DFT results

Formula  Symmetry  Case  Functional  Remark  Result
Sc4HfTaCo6  I4/mmm  -  SevenNet-0 (machine-learned potential)  -  mean atomic volume 15 Å³/atom
zinc sulphide (ZnS)  P3m1  -1.6% biaxial strain in the (11-20) plane  Stillinger-Weber (force field)  -  ΔE vs. the undeformed cell 3.395 meV atom⁻¹; mean in-plane stress (negative in compression) -1.828 GPa
Mg3Zn3S4Se2  P3m1  -  DFT (PBEsol)  -  mean atomic volume 22 Å³/atom
Hf1 Ni1 Si3  P2/m  -0.8% biaxial strain in the (100) plane  DFT (PBEsol)  -  density of states within about 0.2 eV of the Fermi energy 0.182 states/eV per atom; ΔE vs. the undeformed cell 2.061 meV atom⁻¹; mean in-plane stress (negative in compression) -2.815 GPa
C5H12O4  I-4  -  r2SCAN+rVV10  -  calculated direct band gap 5.704 eV
Ge7 Pb3  I-4m2  -  PET-OMat-S (machine-learned potential)  -  enthalpy of formation 0.1 eV/atom
Ba1 Se1 Sr1 Te1  R3m  -  HSE06 hybrid DFT  -  enthalpy of formation -2.1 eV/atom
C4H4O2  P2_1  -  SOGGA11  doubtful  harmonic average of the effective mass of holes over crystal directions 3.401 m_0
Co3 Pt1  I4/mmm  -4.5% uniaxial strain along [001]  PBEsol+DMFT  -  maximum dynamically screened moment of a d shell in the paramagnetic state 0.951 μ_B; maximum equal-time d-shell moment 1.675 μ_B; quasiparticle mass enhancement 1/Z 2.400
Ge3 W5  I4/mcm  -3% biaxial strain in the (001) plane  r2SCAN meta-GGA  -  mean atomic volume 15 Å³/atom
N5 V1 Zr4  R-3m  -  PET-OMAD-S (machine-learned potential)  -  enthalpy of formation -1.8 eV/atom
N2 W1 Zn1  P6_3mc  at 20 GPa  PBEsol+SOC  -  density of states within about 0.2 eV of the Fermi energy 0.023 states/eV per atom
lithium hexafluoromolybdate(IV) (Li2MoF6)  P312  -0.5% biaxial strain in the (0001) plane  r2SCAN meta-GGA  -  unit-cell parameter a 5.035 Å; unit-cell edge length c 4.457 Å; ρ 3.798 g cm⁻³; mean NN distance 1.980 Å; d_min(F–first shell) 1.966 Å; longest F–neighbour distance in the first coordination sphere 2.059 Å
PdZnO2  R-3m  +5.4% shear strain between [1-100] and [0001]  r2SCAN meta-GGA  -  calculated Eg 0.0 eV
Si1 Ta1 Zr1  P-62m  -  HSE06 hybrid DFT  -  calculated Eg 0.0 eV
Al2 Co1 Ni1  I4/mmm  -  WC  -  density of states within about 0.2 eV of the Fermi energy 0.697 states/eV per atom
RbBaRhF6  F-43m  -  MS2  doubtful: it includes the strain energy of another functional's geometry  enthalpy of formation -2.6 eV/atom
Fe6In2SnPb3  Imm2  at 3 GPa  HSE12  not the ground state  calculated Eg 0.0 eV
Ag1 Al1 Li1 Sc1 Se4  Aem2  -  DFT (PBEsol)  -  effective mass of electrons 0.34 m_0
Co2 Cu3 Ni1 Sn2  Pm  -  r2SCAN meta-GGA  -  net magnetization 0.4 μB per atom
BaAl2TiO6  R-3  R-3 order with 67% unlike pairs  MACE-MPA-0 (machine-learned potential)  -  mean atomic volume 14 Å³/atom
C5 Ru1 Se5  C2/c  at 8 GPa  rVV10  -  mean atomic volume 18 Å³/atom
Al1 V3  P4/mmm  -  RPA@r2SCAN  -  energy relative to the P63/mmc phase -61.83 meV atom⁻¹
Li4 S6 Si1 Sn1  P1  +4.5% uniaxial strain along [100]  HSE06 hybrid DFT  -  unit-cell parameter a 6.779 Å; b lattice parameter 6.716 Å; unit-cell edge length c 6.751 Å; ρ 2.398 g cm⁻³; mean NN distance 2.269 Å; d_min(S–first shell) 2.079 Å
Mn2 Rh3 Sb1  P-3m1  -  r2SCAN meta-GGA  -  net magnetization 1.7 μB per atom
Ag4 Cu1 In3  P2/m  -  WC  doubtful: it includes the strain energy of another functional's geometry  enthalpy of formation 0.0 eV/atom
Cu2HgSnSe2Te2  P1  P1 order with 67% unlike pairs  DFT (PBEsol)  -  energy relative to the ordered C2 structure 3.762 meV atom⁻¹
Hf2 N2 Se1  P6_3/mmc  +1.6% biaxial strain in the (0001) plane, other dimensions held  DFT (PBEsol)  -  effective mass of electrons 0.43 m_0
Ta6MoW4Co  Imm2  -  r2SCAN meta-GGA  -  mean atomic volume 16 Å³/atom
CZGS (Cu2ZnGeS4)  Ama2  -  r2SCAN meta-GGA  -  mean atomic volume 19 Å³/atom
selenium(IV) oxide (SeO2)  P4_2/mbc  -  r2SCAN+D3(BJ)  -  median photon energy of the optical transitions 7.223 eV
Hf5 Rh4 Ti1  P4/mmm  -  optB88-vdW  doubtful: it includes the strain energy of another functional's geometry  enthalpy of formation -0.7 eV/atom